| formula | space group | system | theory | remark | result | measured |
|---|---|---|---|---|---|---|
| Pb2B2SiO7 | P-421m | on the lattice of Ca2B2SiO7 | DFT (PBEsol) | - | theoretical smallest direct gap 3.266 eV | - |
| AlCoGe | No. 131 | - | r2SCAN meta-GGA | - | ρ 6.093 g/cm³; avg. NN distance rNN 2.412 Å | - |
| C10H6N4O4 | Fmmm | at 0.5 GPa | rVV10 | - | theoretical smallest direct gap 1.867 eV | - |
| CaO6SeTi | No. 149 | - | DFT (PBEsol) | - | GH 52.84 GPa; VRH Young's modulus 137.3 GPa; c11 254.3 GPa; c12 126.5 GPa; c13 58.10 GPa | - |
| BiIn6Ni2Pd | No. 6 | - | SevenNet-0 (machine-learned potential) | - | frequency of the lowest Γ-point optical mode (negative values denote imaginary frequencies) 20.15 cm-1 | - |
| NiSi2Ti2 | No. 127 | - | DFT-LDA | - | volume per atom 13.3 Å^3/atom | - |
| HoFe3B2 | P6/mmm | - | PBEsol+SOC | doubtful | density of states within about 0.2 eV of the Fermi energy 1.356 states/eV per atom | - |
| CuTiV | No. 65 | - | HSE06 hybrid DFT | - | frequency of the lowest Γ-point optical mode (negative values denote imaginary frequencies) -162.1 cm-1 | - |
| AuCu3-type Tl3Y | No. 221 | - | DFT (PBEsol) | - | theoretical electronic band gap 0.00 eV | band gap 0 eV (L1_2, a metal, no gap) |
| Fe2Ni3V | No. 123 | (001)-plane biaxial strain: +1.6% | MACE-MPA-0 (machine-learned potential) | - | volume per atom 11.8 Å^3/atom | - |
| GaGe2LiRu4 | No. 123 | - | vdW-DF3-opt2 | - | density of states within about 0.2 eV of the Fermi energy 0.870 states/eV per atom | - |
| AuBiTe | No. 15 | (001)-plane biaxial strain: +1.6% | r2SCAN meta-GGA | - | volume per atom 30.3 Å^3/atom | - |
| Fe3Ta | No. 225 | - | HSE06 hybrid DFT | - | density of states within about 0.4 eV of the Fermi energy 0.594 states/eV per atom; near-EF spin polarization -13.68 %; maximum atom-resolved spin moment 3.153 μB | - |
| Cu2Se2SnTe | No. 44 | - | r²SCAN+rVV10 | - | volume per atom 24.6 Å^3/atom | - |
| NiAu2 | Cmcm | - | DFT-LDA | doubtful: it includes the strain energy of another functional's geometry | relative energy E_rel (reference: I4/mmm ordering) 37.32 meV/atom | - |
| CoMnTi6 | No. 139 | - | SevenNet-0 (machine-learned potential) | - | bulk elastic modulus 112 GPa | - |
| CdMgPd2Sr | No. 119 | - | DFT (PBEsol) | - | theoretical electronic band gap 0.00 eV | - |
| Au5Mg2P2 | No. 123 | - | r2SCAN meta-GGA | doubtful | avg. NN distance rNN 2.583 Å; lattice parameter a 4.313 Å; cell length c 8.601 Å; average distance from the Au site to its first coordination shell 2.816 Å | - |
| Na12Li2Mn2O9 | P-3 | - | PBE+U | - | net spin moment 0.40 Bohr magnetons per atom | - |
| C2CaCoNi | No. 119 | - | r2SCAN meta-GGA | - | bulk elastic modulus 140 GPa | - |
| hcp nickel | - | (10-10)-plane biaxial strain: -2% | r2SCAN meta-GGA | - | frequency of the lowest Γ-point optical mode (negative values denote imaginary frequencies) 103.2 cm-1 | - |
| CaN2Sn | No. 59 | - | PET-OMat-S (machine-learned potential) | - | frequency of the lowest Γ-point optical mode (negative values denote imaginary frequencies) 46.27 cm-1 | - |
| Ga4MgSr | No. 187 | - | DFT (PBEsol) | - | bulk elastic modulus 51 GPa | - |
| Ni2Cu2InSn | P-6m2 | - | HSE06 hybrid DFT | - | heat of formation -0.14 eV atom⁻¹ | - |
| Ni2PtTi | No. 123 | (001)-plane biaxial strain: +3% | r2SCAN meta-GGA | - | average Fermi velocity 1.827 10⁵ m/s; strain-induced change in total energy 21.57 meV/atom; average in-plane stress (tensile positive) 8.617 GPa | - |
| Al4As6In3Sb | No. 44 | with the lattice vectors of Ga3Al4As6Sb | r2SCAN meta-GGA | doubtful | hole effective mass (harmonic mean over directions) 0.427 m₀ | - |
| clinopyroxene manganese metagermanate | - | FM ordering | r2SCAN meta-GGA | - | net spin moment 1.00 Bohr magnetons per atom | - |
| BaLiSe3Y | No. 63 | - | r2SCAN meta-GGA | - | hole effective mass (harmonic mean over directions) 0.515 m₀ | - |
| B8 beryllium selenide | - | - | GW (G₀W₀@r²SCAN) | - | theoretical electronic band gap 1.06 eV | BeSe (adamantine, F-43m): band gap 4.3 eV (300 K) |
| BaH5RhSr | No. 44 | [100] axis strained by +2.4%, remaining dimensions unchanged | SevenNet-l3i5 (machine-learned potential) | - | strain-induced change in total energy 1.575 meV/atom; uniaxial tensile stress (negative in compression) 1.325 GPa | - |
| HfS8Se2Sn4 | No. 12 | +3% equibiaxial strain in (001), other strain components zero | SevenNet-l3i5+D3(BJ) (machine-learned potential) | - | strain-induced change in total energy 14.41 meV/atom; average in-plane stress (tensile positive) 3.088 GPa | - |
| Ca2H2O3 | No. 164 | [11-20] axis strained by +1.6%, remaining dimensions unchanged | HSE06+BSE | - | median optical transition energy 8.880 eV | - |